Simulation summary

* Zr3Al3C5 (P63/mmc), +2% uniaxial strain along [0001]: PBEsol density of states within about 0.4 eV of the Fermi level 0.095 states/eV per atom, energy relative to the unstrained cell 4.862 meV/atom, uniaxial stress, positive in tension 6.424 GPa
* CSi5 (P3m1), pressure: 3 GPa: PBEsol lattice constant a 3.529 Å, lattice constant c 8.980 Å, density 2.614 g/cm³, mean distance to the nearest neighbour 2.111 Å, mean distance from the C site to its 4 nearest neighbours 2.053 Å
* InAl2GaS6 (R3), biaxially strained by +3.6% in the (11-20) plane, cell otherwise fixed: LDA calculated smallest direct gap 1.150 eV
* Cd5Hg3Te8 (Pm), -3% biaxial strain in the (010) plane: PET-OMAD-S (machine-learned potential) volume 33.5 Å³/atom